Simulation summary

crystal & system & functional & remark & result \\
\hline
low-density amorphous InGaZnO4 (5.53 g/cm³) & In atom (bonded to 5 O at 2.07 to 2.28 Å), undefected host, quenched structure no. 2 & HSE06 on r2SCAN geometries & such values missed their lab check, which had only other elements; a learned potential made the glass; the sign means little, as η is near 1 & ¹¹⁵In nuclear quadrupole coupling constant (C_Q) -102 MHz \\
methylated amorphous SiO2 (a model of SiOCH), with 2.8 Si-CH3 and 1.4 OH per nm² & reaction Mo(MeCp)(CO)2(NO) → Mo(MeCp)(CO)(NO)* + CO (Mo(MeCp)(CO)2(NO) = dicarbonyl(methylcyclopentadienyl)(nitrosyl)molybdenum), 1.45 nm² cell, gas at 10 Pa & transition-state theory on r2SCAN+rVV10 & this method missed its lab check on sticking probabilities; from a constrained structure, not a true saddle; one patch of a glass that a learned potential made; the slab may have a lower form; with estimated vibrations & log10 of net reaction events per site per second at 150 °C, disregarding competing reactions -14.1; log10 of net reaction events per site per second at 250 °C, disregarding competing reactions -11.7; log10 of net reaction events per site per second at 350 °C, disregarding competing reactions -10.2; log10 of net reaction events per site per second at 450 °C, disregarding competing reactions -9.0 \\